DFT results

1. Al6CaSr2Ba6O18 [R-3m, rhombohedral], temperature: 600: Boltzmann equation in PET-MAD, on a structure that the potential relaxed and DFT didn't MLIP-BTE average phonon linewidth normalized by frequency at 600 K 8.70 %